GLLB-SC run on Na2SrSe2 [P-3m1], -1% biaxial strain in the (11-20) plane finished: directional harmonic mean hole mass ⟨1/m_h*⟩⁻¹ = 0.893 m0
r²SCAN run on AlW4Mo5 [#123] finished: average DOS within approximately ±0.2 eV of the Fermi level = 0.687 states/eV per atom
GGA-PBEsol run on Ta7Zn6 [R-3m] finished: average DOS within approximately ±0.4 eV of the Fermi level = 0.501 states/eV per atom
TM run on Pb4CdTe5 [I4/mmm] (remark: doubtful: it includes the strain energy of another functional's geometry) finished: formation energy per atom = -0.35 eV per atom
MS1 run on Na2ScInCl6 [#146], R3 order with 50% unlike pairs finished: calculated band gap = 3.19 eV
rMS-RPBEl run on ZnN [#216] finished: average DOS within approximately ±0.2 eV of the Fermi level = 0.769 states/eV per atom, ⟨v_F⟩ = 4.586 10⁵ m/s
r²SCAN run on ZnS [P63mc], +1.2% uniaxial strain along [11-20] finished: E_strain = 0.815 meV/atom, uniaxial stress (+ tensile, − compressive) = 1.231 GPa
vdW-DF run on LuTeF [#63] finished: CBM effective mass = 1.71 m0